Calculated properties

Calculations on an O atom (bonded to 1 In and 2 Ga; 2.81 Å from the defect) at interstitial H (charge -1; as a hydroxyl; nearest metals Ga at 2.4 Å, Zn at 2.5 Å, In at 3.1 Å, Ga at 3.4 Å and Zn at 3.7 Å) in amorphous oxide with a metal composition of In:Ga:Zn = 1:3:2 with LAK on r2SCAN geometries (remark: such values missed their lab check; a learned potential made the glass; it may ionize in a larger cell; metals trap two of the electrons, and in HSE06 such forms are almost never as stable as charge +1) yield an oxygen-17 quadrupolar coupling C_Q of 3.85 MHz.
Calculations on MoOCl₄(ad) → MoOCl₃(ad) + Cl(ad) on β-Mo₂N(001) (Mo/N-terminated) with r2SCAN+rVV10//rev-vdW-DF2 (remark: the same calculation in rev-vdW-DF2 missed its lab check; it probably has a faster way to split) yield an E_TS − E_IS, with the adsorbed reactant as initial state of 0.13 eV and a TS energy vs. gas-phase reactant of -6.86 eV.
Calculations on (0001)-oriented wurtzite Al₀.₆₇Sc₀.₃₃N between shorted (111)-oriented platinum electrodes (8 cation planes thick, ordered alloy with zigzag chains of the rarer cation, fcc Pt strained to fit the film, single domain, with 1 N added for each outermost cation at its top interface, polarized toward the top interface) with r2SCAN+rVV10 (remark: the same calculation in HSE06 missed its lab check) yield an electron barrier height for polarization directed away from the interface of 1.76 eV, an electron barrier Φ_e at the interface with positive bound polarization charge of 1.75 eV, a φ_Bp at the interface where P points from the electrode into the film of 1.48 eV and a Φ_p (P pointing toward the interface) of 1.49 eV.
Calculations on the gas-phase reaction ZrF4(thf) → ZrF4 + THF (thf: tetrahydrofuran) with PBE0-D3(BJ) (remark: not checked against measurements) yield a reaction enthalpy for bond cleavage at 298 K of 85.1 kJ mol⁻¹ and a ΔS_rxn at 298 K and 1 bar of 141 J/(mol K).
Calculations on a Ga atom (bonded to 4 O; 2.99 Å from the defect) at an O vacancy holding one H (charge +1; as H on metal; the missing O was bonded to 1 In, 2 Ga and 1 Zn; nearest metals Zn at 1.9 Å, In at 2.0 Å, Ga at 2.4 Å, Ga at 2.9 Å and Ga at 3.2 Å) in amorphous In-Ga-Zn oxide (In:Ga:Zn = 1:2:1) with DFT (r2SCAN) (remark: not checked against measurements; a learned potential made the glass; includes a lasting rearrangement of the glass; without the cell's charged background, about 0.2 eV higher per unit of positive charge; with the core hole its sign may differ) yield a Ga 1s binding energy shift in the initial-state approximation, relative to the Ga mean in the pristine film of -0.21 eV and an initial-state chemical shift of the Ga 1s XPS binding energy from the same atom's defect-free value of -0.02 eV.
With PBE0-D3(BJ)/SMD//B3LYP-D4, we obtain for the aqueous cleavage of the Si-Ge bond of Si(GeH3)(OH)2-GeH3 (a cluster model of SiGe) by water (helped by ethylenediamine) (3 further explicit waters, etchant at 1 mol/L, associative path) (remark: this method missed its lab check) a Gibbs free energy of the reactant complex relative to the separated reactants at 25 °C of -8.1 kJ mol⁻¹, an activation free energy ΔG‡ from the isolated reactants to TS1 at 25 °C (H transfer with formation of the Si-O bond) of 35.5 kJ mol⁻¹, a G_rel of the 1st intermediate (adduct, T = 25 °C, referenced to separated reactants) of 22.6 kJ mol⁻¹, a relative Gibbs energy ΔG of INT2 (bond cleaved, incoming group bound to the central atom, 25 °C, separated reactants as zero) of -23.3 kJ mol⁻¹, a Gibbs free energy change at 25 °C from the isolated reactants to the third transition state (transfer of hydrogen) of -8.4 kJ mol⁻¹ and a ΔG_PC relative to isolated reactants (T = 25 °C) of -84.9 kJ mol⁻¹.
With ωB97M-V/SMD//B3LYP-D4 with no outer waters, we obtain for aqueous [Ti(C2H5O2)(OH)3] (distorted trigonal bipyramidal, singlet, ligand bound by 1 alcohol O and 1 alcohol OH, protonated at coordinated alcohol O; ligand, in any protonation state: ethylene glycol) a HOMO energy of -10.414 eV, a LUMO energy (may be a diffuse state) of 0.701 eV, a continuum solvation energy of -105.3 kJ mol⁻¹ and a molecular electric dipole moment of 9.66 D.
With RPBE//r2SCAN+rVV10, we obtain for the reaction Ni* + 2 Cl* + HNMe2(g) → Ni vacancy + NiCl(NMe2)(g) + HCl(g) at a top Ni atom (originally bonded to 5 Cl) on NiCl₂(101̄4) (in-plane supercell area: 1.44 nm2) (remark: r2SCAN+rVV10 missed its lab check on which materials etch) an overall reaction energy per atom removed of 2.03 eV.
With ωB97M-V//ωB97X-D3(BJ), we obtain for gaseous AlCpMe2 (name: (cyclopentadienyl)dimethylaluminium) (remark: the ion is at best metastable) an Al 3p AO contribution to the excess-electron MO (rearranged anion) of 53 %, an Al 3s AO contribution to the excess-electron MO (rearranged anion) of 17 %, a C 2p AO contribution to the excess-electron MO (rearranged anion) of 11 %, a H 1s AO contribution to the excess-electron MO (rearranged anion) of 6 %, an excess-electron orbital weight outside the occupied shells of the isolated atoms (rearranged anion) of 10 % and a r.m.s. radius of the captured electron's orbital in the anion after structural rearrangement of 2.5 angstrom.
Calculations on the yttrium-vacancy pair (Y_Al–V_Al) in wurtzite AlN (net magnetization 2 μB (q = +1), 3 μB (q = 0), metastable geometry for q = 0) with DFT (r2SCAN) (remark: the same atoms are lower as another defect; a lower electronic state was found; this method missed its lab check) yield a (0/+) thermodynamic transition level above the valence band edge of 2.72 eV and a (0/+) thermodynamic transition level below the conduction band edge of 2.19 eV.
Calculations on the reaction Ru(CH2CHCH2)2(cod)(g) + 9 H2(g) → Ru(s) + 4 C2H4(g) + 6 CH4(g) (cod: 1,5-cyclooctadiene) with rev-vdW-DF2 (remark: this method missed its lab check, putting depositions too far uphill) yield a ΔE_el for the reaction of -5.18 eV, a reaction free energy at 200 °C with each gas at 1 bar of -5.56 eV, a reaction free energy at 300 °C with each gas at 1 bar of -5.86 eV and a reaction free energy at 400 °C with each gas at 1 bar of -6.12 eV.
Calculations on the gas-phase dissociative ionization e⁻ + RuMeF2 → RuF2 + CH3⁺ + 2 e⁻ with ωB97M-V//ωB97X-D3(BJ) (remark: not checked against measurements) yield a 0 K thermochemical threshold energy of 11.71 eV.
With transition-state theory on ωB97M-V//r2SCAN+rVV10, we obtain for the reaction O-H* + Hf(NMe2)4 → O-Hf(NMe2)3* + HNMe2 (Hf(NMe2)4 = tetrakis(dimethylamido)hafnium) at a full inhibitor layer of (3-aminopropyl)triethoxysilane (bound by APTES + H* → SiC7H18NO2* + C2H6O; 1.4 per nm²), less one molecule per cell, on amorphous SiO₂ film surface with an areal OH density of 4.1/nm² (1.45 nm² surface unit cell, gas-phase pressure of 10 Pa) (remark: not checked against measurements; from a constrained structure, not a true saddle; one patch of a glass that a learned potential made; the slab has a lower form; with estimated vibrations) a log10(net TOF / s⁻¹) at 150 °C, without competing reactions of 4.1, a log10(net TOF / s⁻¹) at 250 °C, without competing reactions of 4.0 and a log10(net TOF / s⁻¹) at 350 °C, without competing reactions of 3.4.
Calculations on tetragonal (P42/nmc) HfO2 with Sc on 12.5% of the cation sites and compensating vacancies on 3.12% of the O sites (clamped to the polar phase's (001) plane at -2% biaxial strain, in its own lowest orientation, one quasi-random Hf28Sc4O62 cell) with r2SCAN+rVV10 (remark: the tetragonal cell is distorted, and is tetragonal only on average) yield an effective coordination of Sc atoms of 5.8, an average bond length of Sc of 2.114 angstrom, an effective coordination of Hf atoms of 6.8, an average bond length of Hf of 2.133 angstrom, an effective coordination of O atoms of 3.5 and an average bond length of O of 2.132 angstrom.
Calculations on molybdenum at the indium position (Mo_In) in zinc-blende InP with r2SCAN+rVV10 (remark: this charge state isn't settled) yield a Bader charge of the Mo atom in charge state 0 of 0.97 e.
With ωB97M-V//ωB97X-D3(BJ), we obtain for gaseous AsCl2(NEtMe) (name: dichloro(ethylmethylamino)arsine) a contribution of arsenic 4p atomic orbitals to the molecular orbital holding the excess electron in the relaxed anion of 70 %, a contribution of chlorine 3p atomic orbitals to the molecular orbital holding the excess electron in the relaxed anion of 15 %, a contribution of nitrogen 2p atomic orbitals to the molecular orbital holding the excess electron in the relaxed anion of 10 % and an rms radius of the added electron's orbital at the anion equilibrium geometry of 1.9 angstrom.
Calculations on Pt(MeCp)Me3 adsorbed on bare Co(0001) (non-dissociative adsorption, θ = 1.19 nm⁻²) with rev-vdW-DF2 (remark: the same calculation in r2SCAN+rVV10 missed its lab check; at best metastable, as a reacted form is lower in r2SCAN+rVV10) yield an E_ads (negative for stable adsorption) of -0.99 eV.
With r2SCAN with HSE06 band edges, we obtain for silicon at the zirconium position (Si_Zr) in polar orthorhombic ZrO₂ (remark: a charge may not be stable; the host's gap may be too narrow; the carriers probably lie mostly on the host's atoms) a (-/0) thermodynamic transition level above the valence band edge of 4.79 eV and a (-/0) thermodynamic transition level below the conduction band edge of 0.71 eV.
With DFT (r2SCAN), we obtain for gallium at the aluminum position (Ga_Al) in Al₇BN₈ (space group Cm, #8) (ordered compound, not a random alloy, Wyckoff site 4b, 4 × N at d_avg = 1.90 Å) a no. of unpaired e⁻ (charge +2) of 0.0, a no. of unpaired e⁻ (charge +1) of 1, a no. of unpaired e⁻ (charge 0) of 0.0 and a Ga local moment for q = +1 (PAW sphere) of -0.01 Bohr magnetons.
Calculations on the reaction HfCp(NMe2)3 → Hf(C5H5)(NMe2)2* + NMe2* (HfCp(NMe2)3 = (cyclopentadienyl)tris(dimethylamido)hafnium) at a full inhibitor layer of pyrrole (bound by pyrrole → C4H4N* + ½ H2; 4.0 per nm²) on clean Cu(111) (1.48 nm² surface unit cell, gas-phase pressure of 10 Pa) with transition-state theory on optB88-vdW//r2SCAN+rVV10 (remark: not checked against measurements; a product has no bond to the surface, and might desorb; an unconfirmed saddle; the inhibitors move aside, over an unknown barrier; the product can fall back, so it assumes a further step that takes 1 s; with estimated vibrations) yield a log10(net TOF / s⁻¹) at 150 °C, without competing reactions of -8.8, a log10(net TOF / s⁻¹) at 250 °C, without competing reactions of -8.3 and a log10(net TOF / s⁻¹) at 350 °C, without competing reactions of -9.1.
Calculations on Co on Hf's site in monoclinic HfO2 (space group P21/c) (charge +1, spin 1, about C1 symmetry, nucleus: Hf with 7 O at 2.03 to 2.24 Å, 3.11 Å from the atom with the most spin) with hybrid DFT (HSE06) (remark: a lower, rearranged state exists; the ground state is unsure) yield a Voronoi spin population of the atom of 0.001 electrons and a d contribution to the site's PAW-sphere spin magnetisation of 0.001 electrons.
Calculations on the first intermediate in the aqueous cleavage of the Ge-O bond of Ge(OGeH3)(OH)2-OGeH3 (a cluster model of GeO2) by water (3 further explicit waters, in pure water, associative path; at this point: adduct) with B3LYP-D4/C-PCM yield a Ge–O_LG distance (LG: leaving group) of 1.811 angstrom.
Calculations on the band of the bend of OH bonded to three Zn (mixed with the bend of OH bonded to Mo and Zn; the lower in wavenumber of 2 such; one mode per cell) at the reacting site after the step O-H* + MoO2Cl2 → O-MoO2Cl* + HCl on hydroxylated wz-ZnO(0001) with 5.6 OH per nm² in bridging positions (slab model with a cell area of 1.1 nm²) with rev-vdW-DF2 (remark: not checked against measurements; the slab has an unscreened polarization field; the product may have lower forms) yield an out-of-plane IR intensity per cell of 1.7 km/mol.
With LAK on r2SCAN geometries, we obtain for an O atom (bonded to 1 In, 2 Ga and 1 Zn; 3.84 Å from the defect) at interstitial H (charge -1; as a hydroxyl; nearest metals Ga at 2.5 Å, Zn at 2.7 Å, In at 2.8 Å, In at 3.1 Å and In at 3.1 Å) in a-InGaZnO₄ at a low density of 4.75 g/cm³ (remark: such values missed their lab check; a learned potential made the glass; metals trap two of the electrons, and in HSE06 such forms are almost never as stable as charge +1; includes a lasting rearrangement of the glass) an oxygen-17 quadrupolar coupling C_Q of -3.25 MHz.
Calculations on Br⁻ production by DEA to gas-phase RuBr₄ with RuBr₃ as the neutral fragment with r2SCAN-D4//ωB97X-D3(BJ) (remark: not checked against measurements) yield a 0 K thermochemical threshold energy of -1.09 eV.
Calculations on SiF₂CH₃ adsorbed on the Si-terminated (112) surface of tetragonal MoSi₂ with rev-vdW-DF2 yield a d_min(Si_ads-Si_surf) of 2.35 angstrom, a d_C–H of the adsorbed species of 1.10 angstrom, a d_C–Si of the adsorbed species of 1.86 angstrom and a d_Si–F of the adsorbed species of 1.61 angstrom.
With HSE06 on r2SCAN geometries, we obtain for an O atom (bonded to 3 In; 2.37 Å from the defect) at interstitial H (charge -1; as H on metal; nearest metals In at 1.8 Å, In at 2.0 Å, In at 2.5 Å, In at 3.3 Å and In at 3.7 Å) in amorphous form of In₂O₃ (remark: such values missed their lab check; a learned potential made the glass; usually not the lowest form at this charge) an oxygen-17 quadrupolar coupling C_Q of 6.05 MHz.
Calculations on an α-In₂Se₃ monolayer (uniform polarization reversal at fixed lattice) with DFT (r2SCAN) (remark: not checked against measurements) yield a switching barrier of 56.67 meV per 5-atom cell.
Calculations on an interstitial carbon atom (Cᵢ) in β-Ga₂O₃ (space group C2/m, #12) (net magnetization 1 μB (q = +3), 0 μB (q = +2), metastable geometry for q = +3) with hybrid DFT (HSE06) (remark: one charge is never the lowest (negative U); such energies were too low in their lab check) yield a vertical PL energy, conduction band electron captured by the defect at q = +3 of 0.96 eV.
Calculations on the initial uptake of tetrakis(dimethylamido)titanium with no inhibitor on bare Ru(0001) vs. a-Al₂O₃ (7.2 OH/nm²) (P_prec = 10 Pa) with transition-state theory on rev-vdW-DF2//r2SCAN+rVV10 (no better than guessing on published processes) (remark: this method missed its lab check on sticking probabilities; first steps on ideal surfaces, not a film's selectivity; one patch of a glass that a learned potential made; the limits are for a further step that takes 1 s or no time; the slab has a lower form; this approach missed its lab check on selectivity; uptake on Ru(0001) may be too high) yield a lower limit of the common logarithm of the Ru(0001)-to-Al₂O₃ uptake-rate ratio at 250 °C of 0.0, a lower limit of the common logarithm of the Ru(0001)-to-Al₂O₃ uptake-rate ratio at 350 °C of 0.0, an upper bound on log10 of the uptake-rate ratio, Ru(0001) to Al₂O₃, at 250 °C of 1.9 and an upper bound on log10 of the uptake-rate ratio, Ru(0001) to Al₂O₃, at 350 °C of 3.3.
With r2SCAN with semicore states, we obtain for an O atom (bonded to 1 In, 2 Ga and 1 Zn at 1.87 to 2.43 Å) in amorphous oxide with a metal composition of In:Ga:Zn = 2:2:1 (defect-free, melt-quenched sample 6) (remark: such values missed their lab check; a learned potential made the glass; the sign means little, as η is near 1) an oxygen-17 quadrupolar coupling C_Q of -3.39 MHz.
Calculations on one Ga atom on free-standing monolayer 1H-MoSe2 with one Se vacancy in the upper face (where it lands from above) with r2SCAN+rVV10 yield a net Bader charge of Ga of 0.23 e, a Hirshfeld spin moment of Ga of 0.77 Bohr magnetons, a total spin moment M_tot of 3 Bohr magnetons and a closest Ga–Mo distance of 2.74 angstrom.